DFT results

r2SCAN meta-GGA gives CsRb2PdF6 (P21/c) a Bader partial charge averaged over Cs sites of 0.93 e, a Bader partial charge averaged over Rb sites of 0.91 e, a Bader partial charge averaged over Pd sites of 1.59 e and a Bader partial charge averaged over F sites of -0.72 e.
r2SCAN+rVV10 predicts that LiTl3Cl6 (P21/c) has a Bader partial charge averaged over Li sites of 0.92 e, a Bader partial charge averaged over Tl sites of 0.99 e and a Bader partial charge averaged over Cl sites of -0.65 e.
r2SCAN+rVV10 gives YSc6Te8 (Fm-3m) a Bader partial charge averaged over Y sites of 1.73 e, a Bader partial charge averaged over Sc sites of 1.56 e and a Bader partial charge averaged over Te sites of -1.38 e.
r2SCAN+rVV10 predicts that Cs2LiAsS4 (Fddd) has a Bader partial charge averaged over Cs sites of 0.84 e, a Bader partial charge averaged over Li sites of 0.87 e, a Bader partial charge averaged over As sites of 1.20 e and a Bader partial charge averaged over S sites of -0.94 e.
r2SCAN meta-GGA gives La2Mg3Pd2 (C2/m) a Bader partial charge averaged over La sites of 1.16 e, a Bader partial charge averaged over Mg sites of 1.01 e and a Bader partial charge averaged over Pd sites of -2.68 e.
r2SCAN meta-GGA predicts that Ti2Pd4Cu3 (C2/m) has a Bader partial charge averaged over Ti sites of 1.53 e, a Bader partial charge averaged over Pd sites of -0.68 e and a Bader partial charge averaged over Cu sites of -0.12 e.
r2SCAN meta-GGA predicts that GaPO4 (R-3) has a Bader partial charge averaged over Ga sites of 2.09 e, a Bader partial charge averaged over P sites of 3.93 e and a Bader partial charge averaged over O sites of -1.50 e.
r2SCAN meta-GGA gives Zr3IrPt2Al3 (P-62m) a Bader partial charge averaged over Zr sites of 1.71 e, a Bader partial charge averaged over Ir sites of -4.19 e, a Bader partial charge averaged over Pt sites of -3.06 e and a Bader partial charge averaged over Al sites of 1.72 e.
r2SCAN+rVV10 predicts that La4BiPS2 (P2/m) has a Bader partial charge averaged over La sites of 1.60 e, a Bader partial charge averaged over Bi sites of -1.55 e, a Bader partial charge averaged over P sites of -1.84 e and a Bader partial charge averaged over S sites of -1.51 e.
r2SCAN+rVV10 predicts that Cs2CoFeS4 (Fddd) has a Bader partial charge averaged over Cs sites of 0.83 e, a Bader partial charge averaged over Co sites of 0.87 e, a Bader partial charge averaged over Fe sites of 1.11 e and a Bader partial charge averaged over S sites of -0.91 e.
r2SCAN meta-GGA gives Ir2GeSi (Pmn21) a Bader partial charge averaged over Ir sites of -0.93 e, a Bader partial charge averaged over Ge sites of 0.61 e and a Bader partial charge averaged over Si sites of 1.26 e.
r2SCAN meta-GGA predicts that cementite-type Ni3C has a Bader partial charge averaged over Ni sites of 0.29 e and a Bader partial charge averaged over C sites of -0.88 e.
r2SCAN meta-GGA predicts that La3Mg2Pd3In (Amm2) has a Bader partial charge averaged over La sites of 1.35 e, a Bader partial charge averaged over Mg sites of 1.26 e, a Bader partial charge averaged over Pd sites of -2.04 e and a Bader partial charge averaged over In sites of -0.43 e.
r2SCAN+rVV10 gives CH14CoN11O7 (I41md) a Bader partial charge averaged over Co sites of 1.29 e, a Bader partial charge averaged over C sites of 1.42 e, a Bader partial charge averaged over O sites of -0.64 e, a Bader partial charge averaged over N sites of -0.44 e and a Bader partial charge averaged over H sites of 0.47 e.
r2SCAN meta-GGA gives Ba2CaCu2 (P4/mbm) a Bader partial charge averaged over Ba sites of 0.94 e, a Bader partial charge averaged over Ca sites of 0.61 e and a Bader partial charge averaged over Cu sites of -1.25 e.
r2SCAN meta-GGA gives WFe2Pt3 (P4/mmm) a Bader partial charge averaged over W sites of 0.92 e, a Bader partial charge averaged over Fe sites of 0.74 e and a Bader partial charge averaged over Pt sites of -0.80 e.